Calculated properties

[GGA-PBEsol] Al2PAs [Pmn21], +1.6% biaxial strain in the (001) plane, other dimensions held: frequency of the lowest Γ-point optical mode (negative values denote imaginary frequencies) = 75.17 cm-1, average high-frequency dielectric constant = 9.080, long-wavelength index of refraction (isotropic average) = 3.013
[WC] gallium telluride, 2D sheet, under an in-plane biaxial strain of +6%: frequency of the lowest Γ-point optical mode (negative values denote imaginary frequencies) = 42.52 cm-1